Computed values

crystal	method	remark	ΔE_diss(0 K) [eV]
gas-phase dissociation RhCp(CO)(SMe2) → Rh(CO)(SMe2) + Cp	PBE0-D3(BJ)//ωB97X-D3(BJ)	not checked against measurements	3.32